Calculated properties

SiO₂(101) (α-cristobalite, 4.9 single silanols/nm²), band of the antisymmetric deformation of CH3 bonded to O (4 modes per cell) at the reacting site after the step O-Hf(OMe)3* → O-HfH(OMe)2* + H2C=O (earlier: Hf(OMe)4 monomer binds at O-H and loses OMe as MeOH), cell area 1.6 nm² | r²SCAN+rVV10 (remark: not checked against measurements; the product may have lower forms) | infrared intensity (per cell, field normal to the surface): 10 km/mol
bare Al(111), band of the Mo-C stretch of C bonded to Mo and O (one mode per cell) at the reacting site after the step Mo(CO)6 → Mo(CO)5* + CO*, 1.1 nm² cell | r²SCAN+rVV10 (remark: not checked against measurements; the product may have lower forms) | infrared intensity (per cell, field normal to the surface): 1.4 km/mol
hydroxylated (0001) surface of α-Al₂O₃ at a bridging OH coverage of 15.3 nm⁻², band of the O-H stretch of OH bonded to two Al (one mode per cell) at the reacting site after the step O-H* + RuCp2 → O-Ru(C5H5)* + CpH, cell area 1.4 nm² | GGA-PBEsol (remark: not checked against measurements; the product may have lower forms) | infrared intensity (per cell, field normal to the surface): 6.4 km/mol
clean Ru(0001) surface, band of the umbrella of CH3 bonded to Si (one mode per cell) at the reacting site after the step SiHMe3 → SiMe3* + H*, cell area 1.0 nm² | rev-vdW-DF2 (remark: not checked against measurements; the product may have lower forms) | infrared intensity (per cell, field normal to the surface): 1.0 km/mol
amorphous InGaZnO₄ surface with 6.9 OH groups per nm², band of the symmetric C-H stretch of CH3 bonded to Si (3 modes per cell) at the reacting site after the step O-H* + SiMe3(NMe2) → O-SiMe3* + HNMe2, cell area 1.2 nm² | rev-vdW-DF2 (remark: not checked against measurements; one small patch, and a learned potential made the glass; the product may have lower forms) | infrared intensity (per cell, field normal to the surface): 5.1 km/mol
β-Si₃N₄(0001) functionalized with NH₂ at 6.0/nm² and NH at 6.0/nm², band of the scissor of NH2 bonded to Si (4 modes per cell) at the reacting site before the step N-H* + Hf(MeCp)2Me(OMe) → N-Hf(MeCp)2(OMe)* + CH4, cell area 1.5 nm² | GGA-PBEsol (remark: not checked against measurements; rough, from few k-points) | infrared intensity (per cell, summed over both in-plane directions): 38 km/mol
clean Co(0001) surface, band of the antisymmetric Mo-F stretch of F bonded to Co and Mo (one mode per cell) at the reacting site after the step MoF6 → MoF5* + F*, cell area 0.8 nm² | r²SCAN+rVV10 (remark: not checked against measurements; the product may have lower forms) | infrared intensity (per cell, field normal to the surface): 0.1 km/mol
bare Si(001)-2×1, band of the Si-H stretch of SiH bonded to three Si (one mode per cell) at the reacting site after the step SiH3CH3(g) → SiH2CH3* + H* (at the two atoms of one dimer (bare Si and bare Si)), cell area 2.4 nm² | r²SCAN+rVV10 (remark: not checked against measurements; the product may have lower forms) | infrared intensity (per cell, field normal to the surface): 11 km/mol
bare Ir(111), band of the skeletal bend at N bonded to two C, Ir and Ti (mixed with the skeletal bend at Ti bonded to three Ir and three N; the lower in wavenumber of 2 such; 2 modes per cell) at the reacting site after the step Ti(NMe2)4 → Ti(NMe2)3* + NMe2*, 1.0 nm² cell | r²SCAN+rVV10 (remark: not checked against measurements; the product may have lower forms) | infrared intensity (per cell, field normal to the surface): 1.2 km/mol
hydroxylated monoclinic HfO₂(1̄11) with terminal and bridging OH densities of 2.3 and 2.3 nm⁻² respectively, band of the Si-Cl stretch of Cl bonded to Si (mixed with the skeletal bend at Si bonded to three Cl and two O; one mode per cell) at the reacting site after the step O-H* + SiCl4 → O-SiCl3* + HCl, cell area 1.3 nm² | GGA-PBEsol (remark: not checked against measurements; the product may have lower forms) | infrared intensity (per cell, field normal to the surface): 9.7 km/mol
hydroxylated MgO(111), with 13.1 bridging OH per nm², band of the Si-O stretch of O bonded to three Mg and Si (mixed with the symmetric Mg-O stretch of O bonded to three Mg and Si; one mode per cell) at the reacting site after the step O-H* + SiMe3(NMe2) → O-SiMe3* + HNMe2, 0.9 nm² cell | r²SCAN+rVV10 (remark: not checked against measurements; the product may have lower forms) | infrared intensity (per cell, field normal to the surface): 140 km/mol
clean Mo(110) surface, band of the symmetric stretch of H bonded to Mo and Si (mixed with the antisymmetric stretch of H bonded to Mo and Si; 2 modes per cell) at the reacting site before the step SiH2Cl* → SiH2* + Cl* (earlier: SiH2Cl2 dissociates at its bond to Cl), cell area 1.1 nm² | rev-vdW-DF2 (remark: not checked against measurements) | infrared intensity (per cell, field normal to the surface): 34 km/mol
(OH + H)/Ge(100)-(2×1) with one pair on every dimer and all pairs oriented alike along the row, band of the O-H stretch of OH bonded to Ge (one mode per cell) at the reacting site after the step O-H* + HfCl4 → O-HfCl3* + HCl, cell area 1.3 nm² | GGA-PBEsol (remark: not checked against measurements; the product may have lower forms; rough, from few k-points) | infrared intensity (per cell, summed over both in-plane directions): 3.6 km/mol
GaAs(110), with one OH on each top Ga and one H on each top As, band of the rock of CH3 bonded to Si (the highest in wavenumber of 3 such; 3 modes per cell) at the reacting site after the step O-H* + SiMe3(NMe2) → O-SiMe3* + HNMe2, 1.4 nm² cell | GGA-PBEsol (remark: not checked against measurements; the product may have lower forms; rough, from few k-points) | infrared intensity (per cell, summed over both in-plane directions): 300 km/mol
otherwise clean Si0.75Ge0.25(001)-2×1, band of the bend of SiH bonded to three Si (2 modes per cell) at the reacting site before the step Cl* + H* → HCl(g) (at neighbouring atoms of two dimers in one row (Si-Cl and Si-H)), 2.4 nm² cell | GGA-PBEsol (remark: not checked against measurements) | infrared intensity (per cell, field normal to the surface): 0.0 km/mol